Formula; System; Method; Remark; ⁷¹Ga quadrupolar coupling constant C_Q [MHz]; Quadrupole asymmetry parameter η
a-InGaZnO4 obtained at a quenching rate of 270 K ps⁻¹; "Ga atom (neighbours O at 1.87, 1.90, 1.94 and 2.04 Å; H at 1.70 Å; nearest metal Ga at 3.04 Å; 1.7 Å from the defect) at an O vacancy holding two H (charge 0; as two H on metals; the missing O was bonded to 2 In and 2 Ga; nearest metals Ga at 1.8 Å, In at 2.1 Å, Ga at 2.4 Å, In at 2.5 Å and In at 3.6 Å)"; LAK on r²SCAN geometries; "such values missed their lab check; a learned potential made the glass"; 14.5; 0.63